crystal & case & theory & remark & result \\
\hline
amorphous Si2N2O & reaction Si-N + CH3OH → Si-OCH3 + H-N of one molecule with one Si-N bond, at one 1.73 Å bond picked for a low transition state, with the attacked Si bonded to 1 O and 3 N, and the leaving N to 3 Si at angles of 93° and 156° to the bond & transition-state theory on r2SCAN+rVV10 & not checked against measurements; a learned potential made the glass; other bonds change too; may be several orders of magnitude too high; the attacked bond doesn't fully break; a higher saddle may lie on the way; no tunnelling or back reaction & base-10 logarithm of the per-bond reaction rate in s⁻¹ under equilibrium with the gas phase (p = 1 bar, T = 25 °C) -12.5 \\
La$_2$Si$_2$O$_7$ in the amorphous state & reaction Si-O + CH3OH → Si-OCH3 + H-O of one molecule with one Si-O bond, at one 1.62 Å bond picked for a low transition state, with the attacked Si bonded to 4 O, and the leaving O to 1 Si and 2 La at angles of 85° and 125° to the bond & transition-state theory on r2SCAN+rVV10 & not checked against measurements; a learned potential made the glass; other bonds change too; may be several orders of magnitude too high; the search is unsure in glasses with a metal; rough, as the saddle's unstable mode wasn't resolved; no tunnelling or back reaction & base-10 logarithm of the per-bond reaction rate in s⁻¹ under equilibrium with the gas phase (p = 1 bar, T = 25 °C) -4.3 \\
amorphous La2Hf2O7 & reaction Hf-O + H2 → Hf-H + H-O of one molecule with one Hf-O bond, at one 1.98 Å bond picked for a low transition state, with the attacked Hf bonded to 6 O, and the leaving O to 1 Hf and 2 La at angles of 106° and 128° to the bond & transition-state theory on r2SCAN+rVV10 & not checked against measurements; a learned potential made the glass; other bonds change too; the search is unsure in glasses with a metal; rough, as the saddle's unstable mode wasn't resolved; the attacked bond doesn't fully break; the energy may include a settling of the glass; no tunnelling or back reaction & base-10 logarithm of the per-bond reaction rate in s⁻¹ under equilibrium with the gas phase (p = 1 bar, T = 400 °C) -1.3; base-10 logarithm of the per-bond reaction rate in s⁻¹ under equilibrium with the gas phase (p = 1 bar, T = 900 °C) 1.8 \\
Ga$_2$O$_3$ in the amorphous state & reaction Ga-O + NH3 → Ga-NH2 + H-O of one molecule with one Ga-O bond, at one 1.84 Å bond picked as typical, with the attacked Ga bonded to 4 O, and the leaving O to 3 Ga at angles of 114° and 114° to the bond & transition-state theory on r2SCAN+rVV10 & not checked against measurements; a learned potential made the glass; other bonds change too; the search is unsure in glasses with a metal; the attacked bond doesn't fully break; includes a lasting rearrangement of the glass; no tunnelling or back reaction & base-10 logarithm of the per-bond reaction rate in s⁻¹ under equilibrium with the gas phase (p = 1 bar, T = 400 °C) -14.0; base-10 logarithm of the per-bond reaction rate in s⁻¹ under equilibrium with the gas phase (p = 1 bar, T = 900 °C) -6.0 \\
InGaZnO$_4$ in the amorphous state & reaction Zn-O + NH3 → Zn-NH2 + H-O of one molecule with one Zn-O bond, at one 1.97 Å bond picked for a low transition state, with the attacked Zn bonded to 5 O, and the leaving O to 2 Zn, 1 Ga and 1 In at angles of 91°, 104° and 148° to the bond & transition-state theory on r2SCAN+rVV10 & not checked against measurements; a learned potential made the glass; other bonds change too; the search is unsure in glasses with a metal; the attacked bond doesn't fully break; includes a lasting rearrangement of the glass; a higher saddle may lie on the way; no tunnelling or back reaction & base-10 logarithm of the per-bond reaction rate in s⁻¹ under equilibrium with the gas phase (p = 1 bar, T = 400 °C) 4.6; base-10 logarithm of the per-bond reaction rate in s⁻¹ under equilibrium with the gas phase (p = 1 bar, T = 900 °C) 4.8 \\
Ta$_2$O$_5$ in the amorphous state & reaction Ta-O + CH3OH → Ta-OCH3 + H-O of one molecule with one Ta-O bond, at one 2.03 Å bond picked as typical, with the attacked Ta bonded to 6 O, and the leaving O to 3 Ta at angles of 130° and 135° to the bond & transition-state theory on r2SCAN+rVV10 & not checked against measurements; a learned potential made the glass; other bonds change too; may be several orders of magnitude too high; the search is unsure in glasses with a metal; the attacked bond doesn't fully break; no tunnelling or back reaction & base-10 logarithm of the per-bond reaction rate in s⁻¹ under equilibrium with the gas phase (p = 1 bar, T = 25 °C) -31.5 \\
amorphous CaMgSi2O6 & reaction Si-O + NH3 → Si-NH2 + H-O of one molecule with one Si-O bond, at one 1.68 Å bond picked as typical, with the attacked Si bonded to 4 O, and the leaving O to 2 Si and 1 Ca at angles of 89° and 124° to the bond & transition-state theory on r2SCAN+rVV10 & not checked against measurements; a learned potential made the glass; other bonds change too; the search is unsure in glasses with a metal; the highest of 2 saddles; rough, as the saddle's unstable mode wasn't resolved; includes a lasting rearrangement of the glass; no tunnelling or back reaction & base-10 logarithm of the per-bond reaction rate in s⁻¹ under equilibrium with the gas phase (p = 1 bar, T = 400 °C) -11.5; base-10 logarithm of the per-bond reaction rate in s⁻¹ under equilibrium with the gas phase (p = 1 bar, T = 900 °C) -4.7 \\